{"formula": "Cs₂U₂O₅F₂", "sg": "C2/m, #12", "xc": "r2SCAN+U shifted to the HSE06 gap", "onset of direct absorption at 1 per μm [eV]": 3.87, "calculated onset above band gap [eV]": 0.65, "onset of direct absorption at 10 per μm [eV]": 5.07, "direct absorption at 589 nm [per μm]": 0.00, "efficiency of an ideal solar cell 0.5 μm thick by direct absorption [%]": 0.6}
{"formula": "intermetallic V₆MoAl", "sg": "Pm3̄, #200", "xc": "r2SCAN", "field gradient Vzz (V) [×10²¹ V/m²]": -3.32, "field gradient's asymmetry (V)": 0.89, "quadrupole coupling size (V) [MHz]": 4.18, "highest NQR line (V) [MHz]": 0.818, "field gradient Vzz (Mo) [×10²¹ V/m²]": 0.00, "field gradient Vzz (Al) [×10²¹ V/m²]": 0.00}